First-principles data

Calculations on wurtzite GaN containing 50 at.% erbium relative to total cations (zero external stress, random alloy modelled by one Ga$_{24}$Er$_{24}$N$_{48}$ SQS) with r²SCAN (remark: not checked against measurements) yield a kt² of 19.2 %.

Calculations on wurtzite AlN with Ga on 12.5% of the cation sites and Lu on 12.5% of the cation sites (stress-free, one quasi-random Al36Ga6Lu6N48 cell) with GGA-PBEsol (remark: the same calculation in r2SCAN+rVV10 missed its lab check) yield a kt² of 8.8 %.

With r2SCAN+rVV10, we obtain for wurtzite GaN containing 8.33 at.% ytterbium relative to total cations (zero external stress, random alloy modelled by one Ga$_{44}$Yb$_4$N$_{48}$ SQS) (remark: not checked against measurements) a kt² of 3.3 %.

Calculations on wurtzite AlN with Y on 16.7% of the cation sites ((0001) film at -2% biaxial strain, one quasi-random Al40Y8N48 cell) with LDA (remark: the same calculation in r2SCAN+rVV10 missed its lab check) yield a kt² of 6.7 %.

With LDA, we obtain for wurtzite BeO containing 41.7 at.% magnesium relative to total cations (zero external stress, random alloy modelled by one Be$_{28}$Mg$_{20}$O$_{48}$ SQS) (remark: not checked against measurements) a kt² of 19.1 %.

Calculations on wurtzite GaN containing 4.17 at.% boron relative to total cations ((0001) layer biaxially strained by -2%, one Ga$_{46}$B$_2$N$_{48}$ quasirandom cell, no configurational averaging) with LDA (remark: not checked against measurements) yield a kt² of 0.7 %.

With r²SCAN, we obtain for wurtzite-type GaN with calcium substituted on 16.7% and hafnium on 16.7% of the cation sites ((0001) layer biaxially strained by 0%, one Ga$_{32}$Ca$_8$Hf$_8$N$_{48}$ quasirandom cell, no configurational averaging) (remark: not checked against measurements) a kt² of 5.9 %.

With GGA-PBEsol, we obtain for wurtzite-type AlN containing Si at 6.25% of cation sites and charge-balancing cation vacancies at 2.08% of cation sites ((0001) layer biaxially strained by -1%, one Al$_{44}$Si$_3$N$_{48}$ quasirandom cell, no configurational averaging) (remark: the same calculation in r2SCAN+rVV10 missed its lab check) a kt² of 5.9 %.

Calculations on wurtzite-type AlN with calcium substituted on 16.7% and titanium on 16.7% of the cation sites ((0001) layer biaxially strained by -3%, one Al$_{32}$Ca$_8$Ti$_8$N$_{48}$ quasirandom cell, no configurational averaging) with r2SCAN+rVV10 (remark: this method missed its lab check) yield a kt² of 2.7 %.

With r²SCAN, we obtain for wurtzite AlN containing 16.7 at.% scandium relative to total cations ((0001) layer biaxially strained by +2%, one Al$_{40}$Sc$_8$N$_{48}$ quasirandom cell, no configurational averaging) (remark: the same calculation in r2SCAN+rVV10 missed its lab check) a kt² of 20.0 %.

With LDA, we obtain for wurtzite-type GaN with zinc substituted on 16.7% and titanium on 16.7% of the cation sites ((0001) layer biaxially strained by -2%, one Ga$_{32}$Zn$_8$Ti$_8$N$_{48}$ quasirandom cell, no configurational averaging) (remark: not checked against measurements) a kt² of 1.0 %.

With LDA, we obtain for wurtzite-type ZnO containing Sc at 4.17% of cation sites and charge-balancing cation vacancies at 2.08% of cation sites (zero external stress, random alloy modelled by one Zn$_{45}$Sc$_2$O$_{48}$ SQS) (remark: not checked against measurements; functionals disagree widely) a kt² of 32.5 %.